| Formula | Symmetry | Case | experiment | Functional | Result |
|---|---|---|---|---|---|
| MoVC | I-42d | - | - | PET-MAD-S 1.6 (machine-learned potential) | volume per atom 12.0 Å³ per atom |
| SnP3 | Pmm2, #25 | fixed SnAs3 cell | - | vdW-DF3-opt2 | electronic DOS in a window of about ±0.2 eV centered on the Fermi energy 0.538 states/eV per atom |
| Ti5WAu2 | P-4m2 | - | - | PET-OMat-S (machine-learned potential) | VRH shear modulus G 72.79 GPa; Hill-averaged Young's modulus 188.9 GPa; elastic constant C11 274.0 GPa; elastic constant C12 93.59 GPa; elastic constant C13 90.24 GPa; elastic constant C33 307.9 GPa |
| Ag3AsO4 | P-43n, #218 | +3% biaxial (001) strain at constant perpendicular cell length | - | r²SCAN | total energy per atom referenced to zero strain 13.46 meV per atom; mean biaxial stress (tension positive) 4.434 GPa |
| Ta2C | R-3m, #166 | fixed Hf2C cell | unstrained Ta2C (hexagonal L'3 type, P63/mmc): band gap 0 eV (a metal, no gap) | HSE | calculated band gap Eg 0.00 eV |
| chalcopyrite MgSiP2 | - | - | - | r²SCAN | K0 80 GPa |
| Y2PdSn3 | Cm, #8 | fixed Ca2PdSn3 cell | - | r²SCAN | calculated band gap Eg 0.00 eV |
| ordered Mg0.2Zn0.8S0.6Se0.4 | R3m, #160 | - | - | PET-OMAD-S (machine-learned potential) | VRH shear modulus G 26.78 GPa; Hill-averaged Young's modulus 70.72 GPa; elastic constant C11 104.7 GPa; elastic constant C12 50.43 GPa; elastic constant C13 39.34 GPa; elastic constant C33 123.1 GPa |